Calculated properties

| crystal | system | method | remark | Ga 1s binding energy shift in the initial-state approximation, relative to the Ga mean in the pristine film [eV] | ΔEB(Ga 1s, initial state) with respect to the same site in the defect-free cell [eV] |
|---|---|---|---|---|---|
| amorphous InGaZnO4 generated with a cooling rate of 3 K/ps | Ga atom (bonded to 4 O; 3.73 Å from the defect) at an O vacancy (charge +2; the missing O was bonded to 1 In, 1 Ga and 2 Zn; nearest metals Zn at 2.1 Å, In at 2.2 Å, Zn at 2.3 Å, Ga at 2.6 Å and Ga at 3.6 Å) | r2SCAN meta-GGA | not checked against measurements; a learned potential made the glass; includes a lasting rearrangement of the glass; without the cell's charged background, about 0.2 eV higher per unit of positive charge; with the core hole its sign may differ | 0.32 | 0.55 |